First-principles data

We ran PBE+D3(BJ) on W4SeS7 (R3m, rhombohedral) (-1% biaxial strain in the (0001) plane) and found that its unit-cell parameter a is 6.280 Å, its c is 18.39 Å, its theoretical density is 8.239 g/cc, its average nearest-neighbor distance ⟨dNN⟩ is 2.412 Å, its shortest W–neighbor distance in the first coordination shell is 2.401 Å and its maximum distance from W to its first-shell neighbors is 2.525 Å.

In experiments on Te (hcp), the density is 6240 kg/m³. When Te (Pm-3m, cubic) is calculated with DFT (r2SCAN), the unit-cell parameter a is 3.187 Å, the theoretical density is 6.548 g/cc, the average nearest-neighbor distance ⟨dNN⟩ is 3.187 Å, the shortest Te–neighbor distance in the first coordination shell is 3.187 Å and the maximum distance from Te to its first-shell neighbors is 3.187 Å.